First-principles data

| Crystal | Theory | Minimum adsorbate–surface O–Rh distance [Å] | Minimum adsorbate–surface C–Rh distance [Å] | d_max(O-C) within the adsorbate [Å] | Longest carbon-carbon bond length in the adsorbate [Å] | d_max(C-F) within the adsorbate [Å] |
|---|---|---|---|---|---|---|
| CF₃C(O)₂CHC(CF₃)O adsorbate on Rh(100) | rev-vdW-DF2 | 1.99 | 2.08 | 1.44 | 1.57 | 1.35 |